First-principles data

With MACE-MPA-0 (machine-learned potential), we obtain for HfWO5 (Pmm2) a volume of 14.7 Å³/atom.
With DFT-PBEsol, we obtain for HfMoN2F2 (P-4m2) (lattice fixed to that of HfZrN2F2) a mean distance to the nearest neighbour of 2.171 Å and a mean distance from the Mo site to its 8 nearest neighbours of 2.216 Å.